Simulation summary

With r2SCAN meta-GGA, we obtain for an In atom (bonded to 5 O; 3.77 Å from the defect) at an O vacancy holding two H (charge 0; as two H on metals; the missing O was bonded to 2 In and 2 Zn; nearest metals Zn at 2.1 Å, In at 2.3 Å, In at 2.5 Å, In at 3.0 Å and Zn at 3.3 Å) in amorphous In-Zn oxide (In:Zn = 2:1) (remark: not checked against measurements; a learned potential made the glass; includes a lasting rearrangement of the glass; with the core hole its sign may differ) an In 1s BE shift (initial state only) vs. mean In BE of the defect-free film of 0.30 eV and an initial-state chemical shift of the In 1s XPS binding energy from the same atom's defect-free value of 0.17 eV.